Simulation summary

## MgAg3 (space group Pmmm, #47)
OFR2 results
density of states within about 0.2 eV of the Fermi level: 0.290 states/eV per atom
mean Fermi velocity: 10.88 10⁵ m/s

## La3RuZn2 (space group P4/mmm, #123), -2.4% biaxial strain parallel to (001), zero out-of-plane strain
MACE-MPA-0 (machine-learned potential) results
energy relative to the unstrained cell: 9.667 meV/atom
mean in-plane stress, positive in tension: -2.736 GPa